gaseous VHEt3⁻ (triplet, anion of: triethylhydridovanadium) was studied in ωB97X-D3(BJ), where its net atomic charge of vanadium in the Hirshfeld scheme equals 0.24 e, its Hirshfeld charge of the lone H atom attached to the central V atom equals -0.24 e, its charge per ethyl group (Hirshfeld) equals -0.34 e, its Hirshfeld spin population ρ_spin(V) equals 1.93, its Hirshfeld spin population on the terminal H atom bonded to the central V equals 0.00 and its Hirshfeld spin population on each ethyl ligand equals 0.02.